First-principles data

Compound, Space group, System, Method, E_CBM − ESS (lowest unoccupied surface state) [eV], Directionally averaged tensile surface stress [N/m]
GaAlP2, I-42d, "(110) surface, ending in GaAlP2 over GaAlP2", r2SCAN, 0.44, 0.6
MnFeO4B(010) surface, Pnma, terminated by half a plane of MnFeO4B over MnFeO4B, r²SCAN+U, 0.47, 1.9
MoCu2O5(100) surface, C2/m, terminated by 2 O over Cu, r2SCAN, 0.52, 1.8
CuAgY2O4(0001) surface, P-6m2, terminated by half a plane of Ag over O, r2SCAN, 1.40, 0.6
SrZr4As6O24(0001) surface, R-3, terminated by Zr over 3 O and 3 O, r2SCAN, 0.35, 1.5
Zr2ZnAg2F14(100) surface, C2/m, terminated by F (out of AgF3) over AgF2 (out of AgF3) and Zr, r2SCAN, 0.34, 0.0
Al4CoB2O10(001) surface, P21/c, terminated by O over O and Al, r²SCAN+U, 0.12, -0.6
thortveitite-type Mn2P2O7(11-1) surface, C2/m, terminated by half a plane of O over half a plane of O and P, r²SCAN+U, 0.30, 2.3
CaMnSi2O6, C2/c, "(010) surface, ending in 2 O over Ca", r²SCAN+U, 0.52, 1.5
SnP4O11(010) surface, Cmce, terminated by Sn over 2 O, r2SCAN, 0.59, 0.3
MgP2O6, C2/c, "(110) surface, ending in O over MgO", r2SCAN, 0.35, 1.8
2H-SiC(11-20) surface, -, terminated by SiC over SiC, r2SCAN, 0.67, -1.6
Bi2NiMnO6, C2/c, "(111) surface, ending in O (out of Bi2O2) over Bi2O (out of Bi2O2) and O", r²SCAN+U, 0.19, 1.4
FeBF5(100) surface, C2/c, terminated by F over F and FeBF, r²SCAN+U, 0.39, 0.2
rhombohedral MnCoLa2O6(11-20) surface, -, terminated by O over O and O, r²SCAN+U, 0.50, 1.4
orthorhombic antiperovskite Ca3AsN(100) surface, -, terminated by Ca over CaAsN, r2SCAN, 0.60, 0.7
Ba3ZnNb2O9, P-3m1, "(0001) surface, ending in half a plane of Zn over BaO3", r2SCAN, 0.15, -1.3
HfBiSbO6(10-10) surface, P-31c, "terminated by Sb (out of HfSb) over half a plane of O, half a plane of O, Hf (out of HfSb) and Bi2O4", r2SCAN, 1.24, -1.3
SnB4O7, Pmn21, "(010) surface, ending in Sn (out of SnB2) over 2 O, 2 B (out of SnB2) and O", r2SCAN, 1.29, -1.4
MoVFeO7(100) surface, P-1, terminated by O over O and Fe, r²SCAN+U, 0.10, 0.9
CoO2H2(110) surface, C2/m, terminated by OH over Co, r²SCAN+U+rVV10, 0.32, 1.2
CdSiP2, I-42d, "(110) surface, ending in P over CdSi", r2SCAN, 0.34, 0.9
C6H6CuN8O4(10-1) surface, P21/c, terminated by OH over N, r²SCAN+rVV10, 0.22, 0.1
MnGeB2O6(0001) surface, R-3, terminated by half a plane of Mn over BO3, r²SCAN+U, 1.52, -2.9
Al2Te2Se, Imm2, "(110) surface, ending in Te over Al", r²SCAN+rVV10, 0.12, 0.2
CrY4OS6(110) surface, Pmn21, terminated by half a plane of Cr over 2 S, r2SCAN, 0.28, 2.0
Ta2Sr3O8(11-1) surface, C2/c, terminated by Sr (out of SrO) over O (out of SrO) and O, r2SCAN, 0.35, 1.1